* (0 0 1)-oriented monoclinic Sc5S2 surface (#15), 12.4 Å thick layer: PBEsol density of electronic states g(E) within roughly 0.2 eV on either side of the Fermi level 1.222 states/eV per atom
* hexagonal La5Pb3Se (#193), neutral Pb monovacancy, calculated in a cell of 36 atoms: PBEsol density of electronic states g(E) within roughly 0.4 eV on either side of the Fermi level 0.896 states/eV per atom
* VWMoGe6 (Fmm2): PET-OMat-S (machine-learned potential) arithmetic mean of the Voigt and Reuss shear moduli 116.2 GPa, polycrystalline Young's modulus (Hill) 276.5 GPa, Poisson's ratio (Voigt–Reuss–Hill average) 0.190, polycrystalline P-wave velocity 5.726 km/s, isotropic aggregate VS 3.543 km/s, θD from the mean sound velocity 468.8 K
* MoAs2 (Cmc21), (100) surface, 9.7 Å film: r2SCAN surface energy γ 1.9 J m⁻²
* tetragonal MnPt5As (#123): PBEsol (remark: doubtful) magnetocrystalline anisotropy energy E_MCA (positive favors an easy axis) -0.142 meV per atom, MAE density (easy axis if positive) -1.469 MJ/m³
* tetragonal DyCo2Si2 (#139), neutral Si-on-Co antisite defect, pure-element reservoirs, 25-atom supercell: PET-OMat-S (machine-learned potential) formation energy E_f 1.3 eV
* Nb2Cu, thin (001)-oriented layer, around 9 angstroms thick, outermost niobium swapped out for zirconium: PBEsol+DMFT long-time d-shell moment in the paramagnet (maximum over sites) 0.150 μ_B, largest instantaneous d-electron local moment 1.783 μ_B, quasiparticle mass renormalization 1.065
* rhombohedral Mg2FeTaO6 (#146): SOGGA (remark: not the ground state) maximum site-projected spin moment 3.965 μ_B
* tetragonal In5Sn3 (#123): LDA density of electronic states g(E) within roughly 0.4 eV on either side of the Fermi level 0.462 states/eV per atom
* rhombohedral La2FeZnO6 (#148), neutral O monovacancy, calculated in a cell of 40 atoms: PBEsol+DMFT long-time d-shell moment in the paramagnet (maximum over sites) 4.459 μ_B, largest instantaneous d-electron local moment 4.518 μ_B
* PdPt3Ge2 (Pmc21): SevenNet-0 (machine-learned potential) (remark: doubtful: it relaxed to a cell whose proportions differ from the given one's by over 8%) volume per atom 16 Å³/atom
* (1 1 0)-oriented rock salt PuTe surface, 4.3 Å thick layer: mBEEF density of electronic states g(E) within roughly 0.2 eV on either side of the Fermi level 3.856 states/eV per atom, spin polarization near the Fermi level 100 %, maximum site-projected spin moment 5.791 μ_B
* cubic K2MnF6 (#225), Cs atom occupying a K lattice site, on 1 of 8 sublattice sites: r2SCAN total spin magnetic moment of the cell 12 μ_B, maximum site-projected spin moment 2.569 μ_B
* tetragonal LiCu4Zn4 (#139): HSE06 density of electronic states g(E) within roughly 0.4 eV on either side of the Fermi level 0.227 states/eV per atom
* orthorhombic BeB2C2 (#59), neutral C monovacancy (site 2 of 3), pure-element reservoirs, 40-atom supercell: PET-MAD-S 1.6 (machine-learned potential) formation energy E_f 4.7 eV
* Mg2LaTaN4 (Pmn21), P substituting for N (site 1 of 3), 1 in 16: HSE06 energy of substitution 1.1 eV
* C15 NbCr2 (#227), Hf atom occupying a Cr lattice site, 6.25% Hf substitution: r2SCAN+SOC density of electronic states g(E) within roughly 0.4 eV on either side of the Fermi level 0.894 states/eV per atom
* monoclinic SiO2 (#14), Ga atom occupying a Si lattice site (site 3 of 4), on 1 of 16 sublattice sites: PBEsol total spin magnetic moment of the cell 1 μ_B, maximum site-projected spin moment 0.172 μ_B
* NaBa4B3N6 (Im-3m), C substituting for N, 1 in 12: r2SCAN+D4 calculated largest spacing between adjacent energy levels near the Fermi level 1.840 eV, calculated ε(lowest unoccupied) − ε(highest occupied) 0.000 eV
* orthorhombic SrHfO3 (#63), Er atom occupying a Sr lattice site (8-fold site), 25% Er substitution: PBEsol lattice constant a 8.036 Å, lattice constant b 8.151 Å, length of lattice vector c 8.161 Å, doped-site bond distance d_avg, averaged over the 8 nearest neighbours 2.656 Å, relative change in volume per atom -1.095 %
* HfZrPtSe6 (Cm), sheet, 1 layer: HSE06 calculated bandgap 1.3 eV
* monoclinic CsIn5S8 (#12): r2SCAN lattice constant a 19.20 Å, lattice constant b 3.889 Å, length of lattice vector c 9.391 Å
* hexagonal Mn2ZnC (#194), N atom occupying a C lattice site, 12.5% N substitution: PBEsol+DMFT long-time d-shell moment in the paramagnet (maximum over sites) 1.675 μ_B, largest instantaneous d-electron local moment 2.479 μ_B
* MgO (Fm-3m), Se substituting for Mg, 1 in 27: BEEF-vdW total spin magnetic moment of the cell 1.998 μ_B, maximum site-projected spin moment 0.857 μ_B